Calculated properties

- Ca2YBiO6 (R3): r²SCAN maximum Pockels coefficient r_max 3.45 pm/V, maximum n³r 29.5 pm/V, highest n³r normalized by the relative permittivity in the field direction 2.19 pm/V